Computed values

Compound; Space group; System; experiment; Method; Remark; Calculated energy band gap [eV]
KP₃I₄; P2₁/c; -; -; HSE06 hybrid DFT; -; 2.50
BiCs; P2₁2₁2₁; -; -; HSE06 hybrid DFT; -; 0.78
Rb12GaGe4NbS18; Cm; -; -; HSE06 hybrid DFT; -; 1.48
SnPbCa₂Po₃Te; Pmmm; -; -; r2SCAN+rVV10; without spin-orbit coupling; 0.19
CrFeBa₂O₅; P6₃/mmc; -; -; r2SCAN+U; -; 1.63
aluminum phosphate (AlPO₄); Cc; -; AlPO4 (phase not stated): optical gap 8.1 eV; DD-r2SCANH; -; 10.39
Ga₃Be₇Pt₈Co₂; Pmmm; -; -; r2SCAN meta-GGA; -; 0.00
Cr₅C₂Se; P2₁; -; -; r2SCAN meta-GGA; -; 0.00
MoMgLiN₃; Cc; -; -; HSE06 hybrid DFT; -; 3.11
CsBiSe2; C2/c; -; -; HSE06 hybrid DFT; -; 2.21
ReCr₂SrO₆; R3̄; -; -; r2SCAN+U; -; 2.04
Cs10Rb2TiPb5Sn3S4; P21/m; -; -; HSE06 hybrid DFT; -; 1.61
ScAl2N3; Cmc21; -; -; HSE06 hybrid DFT; -; 4.19
Ga₄ZnFe₂; I4/mmm; -; -; r2SCAN meta-GGA; -; 0.00
Ni₂TeS₂; P3; -; -; r2SCAN+rVV10; -; 0.00
CrMn₆O₇; P4̄m2; -; -; r2SCAN+U; -; 1.09
BaB₂C₄; Ama2; -; -; HSE06 hybrid DFT; -; 0.00
HfBa₃O₅; P2₁/m; -; -; r2SCAN meta-GGA; -; 3.33
CdTh₅As₄; R3̄m; -; -; HSE06 hybrid DFT; -; 0.00
Sc2Ti3IrO12; P321; -; -; r2SCAN+U; -; 0.64
Cu₄Ti₃Ca₃; Cmmm; -; -; r2SCAN meta-GGA; -; 0.00
Nb₃N₂; C2/c; -; -; r2SCAN meta-GGA; -; 0.00
lead pyrotantalate (Pb₂Ta₂O₇); Ima2; -; -; HSE06 hybrid DFT; -; 3.65
FeCoNa₂O₆; C2/m; -; -; HSE06 hybrid DFT; -; 0.00
potassium cyanide (KCN); C2; -; -; an optimally tuned hybrid; -; 5.83
Mn₂PN₃; Cmc2₁; -; -; HSE06 hybrid DFT; -; 3.56
ordered Cs₀.₇₅Li₀.₂₅Ge; Pnma; -; -; r2SCAN meta-GGA; -; 1.43
FeAcO₃; Imma; -; -; HSE06 hybrid DFT; -; 3.69
Sn₂MgSb₂; C2; -; -; r2SCAN meta-GGA; -; 0.29
ScHSe; P6̄m2; -; -; r2SCAN+rVV10; -; 1.05
Cs9SrW5TcO24; P1; start: r²SCAN; -; GW (G0W0@r2SCAN); -; 6.09
YCa₂P; P4/nmm; -; -; r2SCAN+rVV10; -; 0.00